Crystal & Space group & Case & Theory & Remark & Result \\
\hline
SiO2(101) (α-cristobalite, 4.9 Si-H/nm²) & - & reaction Si-H* + SiMe3(NMe2) → Si-NMe2* + SiHMe3 (SiMe3(NMe2) = (dimethylamino)trimethylsilane), 1.63 nm² cell, gas at 10 Pa & transition-state theory on ωB97M-V//r2SCAN+rVV10 & r2SCAN+rVV10 missed its lab check on sticking probabilities & activation energy of the reaction from the adsorbed state, from the local Arrhenius slope at 250 °C 1.51 eV; log10 k_fwd (k_fwd in s⁻¹, adsorbed reactant) at 250 °C -4.5; log10 of the backward rate constant (s⁻¹) at 250 °C -7.2; log10 of the reactive sticking probability at 250 °C -17.8 \\
initially bare Cu(110), after adsorbing 2.8 Br per nm² & - & removal of one surface atom as CuBr(g), 0.72 nm² cell & RPBE//r2SCAN+rVV10 & not checked against measurements; an upper bound & removal energy of the most easily removed site found, with surface species providing any ligands 2.76 eV \\
cubic Ge & Fd-3m & glide on (111) with slip vector 1/6[11-2], in the glide set, under 3% compressive strain along the plane's normal, counting the work against that constant stress & r²SCAN & not checked against measurements & γus (normal relaxation only) 1816 mJ/m²; position of the unstable stacking fault as a fraction of the slip vector (normal relaxation only) 0.5; ideal shear strength (atoms relaxed only normal to the slip plane) 25.30 GPa; generalized stacking fault energy (GSFE) at the end of the slip path, relaxed only normal to the fault plane 102 mJ/m² \\
a single Mo adatom at a B step (with a triangular microfacet) of Pt(111) & - & - & transition-state theory on r2SCAN+rVV10 with PBEsol's prefactor & this method missed its lab check on barriers; the adatom is metastable, as it's lower once it enters or rearranges the surface; the slab's magnetism may be an artefact & downhill hop rate across the step edge, per path, 25 °C 81 s⁻¹; downhill hop rate across the step edge, per path, 100 °C 12000 s⁻¹; downhill hop rate across the step edge, per path, 250 °C 3.9e+06 s⁻¹; downhill hop rate across the step edge, per path, 400 °C 9.3e+07 s⁻¹ \\
fluorinated monoclinic HfO2(001), with 7.6 bridging F per nm² & - & recoil ejection of Hf from the surface, kick along the outward normal to the Hf atom, which has 4 Hf-O and 2 Hf-F bonds to the surface and lies 1.13 Å below the highest atom, 1.06 nm² cell at 0 K, one trajectory after a recoil of 17.35 eV & r2SCAN molecular dynamics & may be off, as the trajectory didn't conserve energy well & maximum atomic displacement in the slab as the HfF2O clears the surface 1.30 Å \\
gaseous CuCl(OH2)⁻ & - & doublet, in loosely held pieces, anion of: aquachlorocopper & ωB97X-D3(BJ) & - & Cu–Cl separation 2.229 Å; Cu–O separation 3.422 Å \\
gaseous cyclo[C(CH3)(SiH3)CHCHCHCH] & - & - & PBE0-D3(BJ) & - & shortest carbon-hydrogen distance 1.080 Å; longest C-H bond length 1.09 Å; minimum C–C bond length 1.350 Å; max. C-C bond length 1.52 Å; d_Si-C 1.92 Å; shortest silicon-hydrogen distance 1.480 Å \\
non-crystalline In–Ga–Zn oxide with [In]:[Ga]:[Zn] = 4:2:3 & - & O atom (bonded to 2 In and 1 Zn; to 3 In and 1 Zn without the defect; 2.43 Å from the defect) at an O vacancy (charge +2; the missing O was bonded to 1 In, 1 Ga and 2 Zn; nearest metals Zn at 2.1 Å, In at 2.5 Å, Ga at 2.6 Å, Zn at 2.7 Å and Zn at 3.5 Å) & HSE06 on r2SCAN geometries & such values missed their lab check; a learned potential made the glass; includes a lasting rearrangement of the glass & ¹⁷O quadrupole coupling constant (C_Q) 6.29 MHz \\
gas-phase reaction Si(CH3)3(OCH3) + SiF(OH)(OSiH3)2 → Si(CH3)3(OSiF(OSiH3)2) + CH3OH & - & second reactant: a molecular model of a silanol beside a fluoride; surface modeled: silica & ωB97M-V//ωB97X-D3(BJ) & not checked against measurements & enthalpy of activation at 298 K (singlet pathway, from separated reactants) 85.0 kJ/mol \\
clean α-Al2O3(0001) surface & - & C atom (bonded to H and 2 C, and to Al of the surface) of intact adsorbed pyrrole, coverage 0.73 per nm² & HSE06 ΔSCF on r2SCAN+rVV10 geometries & - & C 1s BE (vs. E_vac of the adsorbate-free surface, one-point calibration to experiment) 290.33 eV \\
gaseous bis(acetylacetonato)zinc (Zn(acac)2) & - & C atom (bonded to O and 2 C; one of 4 alike), isolated molecule & PBEsol ΔSCF on r2SCAN+rVV10 geometries & its lab check passed, but lacked some of these elements & C 1s binding energy (referenced to the vacuum level, calibrated to one measured line) 292.42 eV; ΔBE(C 1s) vs. gas-phase CH4 (reference C bonded to 4 H) 1.58 eV \\
gaseous InMe(OMe)2 & - & name: dimethoxo(methyl)indium & binary-encounter-Bethe (BEB) theory on Hartree-Fock orbitals with an ωB97M-V threshold & not checked against measurements & total electron-impact ionization cross section at 70 eV 15.3 Å²; total electron-impact ionization cross section at 100 eV 15.3 Å²; total electron-impact ionization cross section at 200 eV 12.8 Å²; total electron-impact ionization cross section at 500 eV 7.84 Å²; total electron-impact ionization cross section at 1000 eV 4.85 Å² \\